At the r²SCAN on HSE06 geometries level, a substitutional Ta impurity at the Hf site paired with a substitutional Sc impurity at the Hf site in HZO (HfZrO4) (space group Pc, no. 7) (polar orthorhombic phase, Hf and Zr in alternate (001) planes, charge +1, spin 1/2, about C1 symmetry, nucleus: Sc with 7 O at 2.11 to 2.42 Å, part of the defect, 2.16 Å from the atom with the most spin) (remark: not checked against measurements) shows a scandium-45 quadrupole coupling constant (QCC) of -13.5 MHz.
At the PBEsol on rescaled r²SCAN geometries level, S bound to the Ir vacancy in iridium oxide (IrO2) (space group P4_2/mnm, no. 136) (remark: not checked against measurements) shows a common logarithm of the vacancy content per matrix atom that puts half of the S in S–vacancy complexes at 100 °C of -64.4, a common logarithm of the vacancy content per matrix atom that puts half of the S in S–vacancy complexes at 400 °C of -36.0 and a common logarithm of the vacancy content per matrix atom that puts half of the S in S–vacancy complexes at 800 °C of -22.9.
According to PBEsol on HSE06 geometries, a substitutional C impurity at the N site paired with a substitutional Be impurity at the B site in h-boron nitride (at the measured lattice, charge +1, spin 1/2, about Cs symmetry, nucleus: B with 3 N at 1.44 to 1.46 Å, 1.46 Å from the atom with the most spin, mean of 2 alike, the higher in isotropic coupling's size of 2 such) has an isotropic ¹¹B hyperfine coupling constant of -8.15 MHz, a dipolar hyperfine coupling T of ¹¹B (A∥ = a_iso + 2T) of 2.46 MHz, an e²qQ/h for ¹¹B of 3.53 MHz and a local spin population from Voronoi analysis of 0.005 electrons.
According to PBEsol ΔSCF on HSE06 geometries, an O atom (bonded to 1 Si at 1.63 Å and 2 Zr at 2.17 to 2.33 Å; 4.8 Å from the defect's centre; 0.1 Å into the amorphous ZrO2 from the interface) at an O vacancy (charge +2; 2.8 Å into the amorphous ZrO2 from the interface) in a stack of all-amorphous ZrO2-on-SiO2 stack (remark: atoms' shifts narrowly missed their lab check; one small model of the interface; includes a wider rearrangement of the stack; atoms move off their sites) has an O 1s binding energy shift with respect to the same atom without the defect of 0.99 eV, an initial-state part of the defect-induced O 1s BE shift (same atom, with vs. without the defect) of 1.04 eV and a final-state contribution to the O 1s core-level shift relative to the same atom without the defect of -0.05 eV.
According to transition-state theory on rev-vdW-DF2//r²SCAN+rVV10, the reaction C(CH3)3* → H* + CH2C(CH3)2(g) (β-hydride elimination; the group's β H atom goes to a surface P atom that is bonded to its site) at the two atoms of one dimer (In-C(CH3)3 and bare P) on otherwise clean InP(001)-2×4 with mixed dimers (2.77 nm² cell) (remark: not checked against measurements) has a log k (base 10, s⁻¹), 400 °C of 5.1, a log k (base 10, s⁻¹), 550 °C of 6.5 and a log k (base 10, s⁻¹), 700 °C of 7.6.
At the r²SCAN+rVV10 level, the band of the antisymmetric Al-C stretch of CH3 bonded to Al (mixed with the skeletal bend at Al bonded to two C and two O; one mode per cell) at the reacting site after the step O-H* + AlMe3 → O-AlMe2* + CH4 on InGaZnO4 (amorphous, surface OH: 6.9 nm⁻²) (A_cell = 1.2 nm²) (remark: one small patch, and a learned potential made the glass; the product may have lower forms) shows an average bond length for the stretching mode of 1.967 Å, a bond-projected interatomic force constant in Cartesian coordinates of 11.5 eV/Å² and a portion of the band attributable to the stated motion of 64 %.
At the LAK on r²SCAN geometries level, GaN (P63mc) with Ti on 2.78% of the Ga sites (1.2×10²¹ cm⁻³) (periodic array of neutral dopants, at the undoped r2SCAN lattice, site symmetry m, no spin-orbit coupling) (remark: the same calculation in HSE06 missed its lab check; another form is close in energy, and other methods may prefer it; dopant states pin the Fermi level, so the carrier count is an estimate) shows a conductivity effective mass along c (pristine host, rigid-band model, same electron density) of 0.233 m_0 and an optical effective mass for E ⊥ c (pure host, rigid bands, equal electron count) of 0.259 m_0.
According to PBEsol on HSE06 geometries, a substitutional Zr impurity at the La site paired with a substitutional F impurity at the O site in A-lanthanum oxide (charge -1, spin 1/2, on the O site with 6 La at a mean 2.73 Å, about C1 symmetry, nucleus: La with 7 O at 2.30 to 2.92 Å, 3.68 Å from the atom with the most spin) (remark: the cell is far too small for this state) has a local spin population from Voronoi analysis of 0.084 electrons.
At the r²SCAN on HSE06 geometries level, a substitutional Y impurity at the Al site paired with a substitutional C impurity at the O site in alpha-alumina (space group R-3c, no. 167) (charge +1, spin 1/2, about C1 symmetry, nucleus: O with 4 Al at 1.84 to 1.99 Å, 2.49 Å from the atom with the most spin) (remark: a lower, rearranged state exists; in a test radical the isotropic part was over 25% off the all-electron value) shows an isotropic ¹⁷O hyperfine constant A_iso of -25.7 MHz and a ¹⁷O anisotropic hfi parameter (A∥ − a)/2 of -10.8 MHz.
At the DFT-r2SCAN level, an ordered alloy with lead at a site fraction x = 1/16 on the germanium sublattice of germanium (Ge) (space group Fd-3m, no. 227) (F-43m Ge15Pb cell, zero net charge, (111)[11-2] shear deformation with all other strains free to relax) shows a τ_true at shear strain γ = 21% of 4.99 GPa, a τ_true at shear strain γ = 24.5% of 5.03 GPa, a τ_true at shear strain γ = 28% of 5.10 GPa, a τ_true at shear strain γ = 31.5% of 5.10 GPa, a τ_true at shear strain γ = 35% of 5.02 GPa and a τ_true at shear strain γ = 38.5% of 4.74 GPa.
According to DFT-HSE06, Mg on Si's site next to P on Si's site in β-Si3N4 (space group P63/m) (in its lowest form at each charge) (remark: the supercell may bias an open shell's anisotropy; not checked against measurements) has a hydrostatic strain-induced shift in formation energy for charge state q = 0 at ΔV/V = -1.5% of 152 meV, a hydrostatic strain-induced shift in formation energy for charge state q = 0 at ΔV/V = +1.5% of -155 meV, a formation enthalpy change of the defect in charge state 0 with -2% equibiaxial strain in the (001) plane of 263 meV, a formation enthalpy change of the defect in charge state 0 with +2% equibiaxial strain in the (001) plane of -357 meV, a formation energy at -1% strain under [100] uniaxial stress relative to the unstrained crystal, charge state 0, energetically most favourable orientation of 8 meV and a formation energy at +1% strain under [100] uniaxial stress relative to the unstrained crystal, charge state 0, energetically most favourable orientation of -79 meV.
According to binary-encounter-Bethe (BEB) theory on G0W0 levels//ωB97X-D3(BJ), gaseous Nb(NMe2)3 (name: tris(dimethylamido)niobium) (remark: not checked against measurements) has an electron-impact ionisation rate coefficient for Maxwellian electrons at kT = 2 eV of 2.8e-15 m³/s, an electron-impact ionisation rate coefficient for Maxwellian electrons at kT = 3 eV of 1.4e-14 m³/s, an electron-impact ionisation rate coefficient for Maxwellian electrons at kT = 5 eV of 6.4e-14 m³/s and an electron-impact ionisation rate coefficient for Maxwellian electrons at kT = 10 eV of 2.7e-13 m³/s.
At the detailed balance with unit sticking on rev-vdW-DF2 level, CH3CH2CH2CH3* on Rh(100) (remark: this method missed its lab check on binding energies) shows a log10 of the thermal desorption rate constant k_des in s⁻¹ at 200 °C of 9.8, a log10 of the thermal desorption rate constant k_des in s⁻¹ at 300 °C of 10.7 and a log10 of the thermal desorption rate constant k_des in s⁻¹ at 400 °C of 11.4.
At the r²SCAN+rVV10 level, the reaction La-O-H* + GaMe3 → La-O-GaMe2* + CH4 (next cycle's ligand exchange; following O-H* + LaCp3 → O-La(C5H5)2* + CpH and then O-La(C5H5)2* + H2O → O-La(C5H5)(OH)* + CpH and then O-La(C5H5)(OH)* + H2O → O-La(OH)2* + CpH; the grafted La is bonded to two O and two OH of the surface) on α-cristobalite SiO2(101) surface with 4.9 single silanol groups/nm² (lateral cell size 1.63 nm²) (remark: the starting surface has a lower form) shows a vacuum-aligned highest occupied eigenvalue of the slab in the final state without any gas-phase product of -6.11 eV, a position of the reacted slab's lowest empty electronic state relative to E_vac after release of any product gas of -1.29 eV and a change in slab dipole per cell along the outward normal from before to after the step, once any volatile product has left of 0.09 e Å.
At the LAK on r²SCAN geometries level, a Ga atom (bonded to 5 O; 3.60 Å from the defect) at an O vacancy (charge +2; the missing O was bonded to 1 In and 3 Ga; nearest metals Ga at 2.1 Å, Ga at 2.2 Å, Ga at 2.3 Å, In at 2.5 Å and Ga at 3.1 Å) in amorphous In-Ga-Zn oxide (In:Ga:Zn = 1:4:1) (remark: such values missed their lab check; a learned potential made the glass; includes a lasting rearrangement of the glass) shows a ⁷¹Ga QCC (C_Q) of 19.0 MHz.
According to HSE06-D3(BJ)//r²SCAN+rVV10, the reaction BH2* + H* → BH* + H2(g) (elimination from an adsorbed fragment; the group's H leaves with the other site's H) at two bonded surface atoms (Ge-BH2 and Ge-H) on otherwise H-covered Si(110) (1.25 nm² cell) (remark: its k-points omit Γ, so the gap may be too wide) has a calculated pre-reaction bandgap of the thin slab with surface states included of 2.33 eV, a vacuum-referenced highest occupied level of the unreacted slab of -5.51 eV, an energy of the slab's lowest unoccupied state relative to the vacuum level before reaction of -3.18 eV, a calculated final-state band gap E_g of the thin slab (with surface states, without any gas-phase product) of 2.01 eV, a vacuum-aligned highest occupied eigenvalue of the slab in the final state without any gas-phase product of -5.34 eV and a position of the reacted slab's lowest empty electronic state relative to E_vac after release of any product gas of -3.33 eV.